Computed values

thermal ALD of Ni2Al3 on Al-terminated Ni2Al3(10-11) from NiCp2, then Al(N(CH3)2)3, then H2, doses: 10 Pa for 2 s then 100 Pa for 10 s then 100 Pa for 10 s, with 5 s purges / a mean-field microkinetic model on rev-vdW-DF2 (worse than guessing on published processes) (remark: this model missed its lab check; the model has no sink for the precursor's carbon, so any that stays limits growth; saturation is unsure, as dense layers rebuild the surface; the cycles deposit an excess of the co-reactant's metal, with solid C favoured; not yet steady) / net Al growth per cycle at 400 °C: 6.2 atoms/nm² / net Ni growth per cycle at 400 °C: 0.00 atoms/nm²
thermal ALD of RuAl on Al/Ru-terminated RuAl(110) from Ru(acac)2(CO)2, then AlH(CH3)2, doses: 10 Pa for 2 s then 100 Pa for 10 s, with 5 s purges, acac: acetylacetonate / a mean-field microkinetic model on RPBE//rev-vdW-DF2 (worse than guessing on published processes) (remark: this model missed its lab check; the model has no sink for the precursor's carbon, so any that stays limits growth; the cycles deposit an excess of the co-reactant's metal, with solid C favoured; the co-reactant alone keeps depositing its own metal) / net Al growth per cycle at 400 °C: 43 atoms/nm² / net Ru growth per cycle at 400 °C: 0.00 atoms/nm²
thermal ALD of CuAl on Al/Cu-terminated η2-CuAl(001) (axes b < c < a) from [Cu(Me-amd)]2, then AlI3, then H2, doses: 10 Pa for 2 s then 100 Pa for 10 s then 100 Pa for 10 s, with 5 s purges, Me-amd: N,N'-dimethylacetamidinate / a mean-field microkinetic model on optB88-vdW//rev-vdW-DF2 (worse than guessing on published processes) (remark: this model missed its lab check; growth from the precursor alone may be false; the precursor already loosens a ligand as it lands; the model has no sink for the precursor's carbon, so any that stays limits growth; self-limited growth, off the film's composition, with solid C favoured; not yet steady) / net Al growth per cycle at 200 °C: 0.00 atoms/nm² / net Cu growth per cycle at 200 °C: 2.0 atoms/nm²
thermal ALD of CuAl2 on Al-terminated θ-CuAl2(001) from Cu(hfac)(cod), then AlI3, then H2, doses: 10 Pa for 2 s then 100 Pa for 10 s then 100 Pa for 10 s, with 5 s purges, cod: 1,5-cyclooctadiene, hfac: hexafluoroacetylacetonate / a mean-field microkinetic model on rev-vdW-DF2 (worse than guessing on published processes) (remark: this model missed its lab check; the precursor already loosens a ligand as it lands; the model has no sink for the precursor's carbon, so any that stays limits growth; saturation is unsure, as dense layers rebuild the surface; no growth of CuAl2; that may be false, as this functional puts deposition too far uphill) / net Al growth per cycle at 400 °C: 0.00 atoms/nm² / net Cu growth per cycle at 400 °C: 0.00 atoms/nm²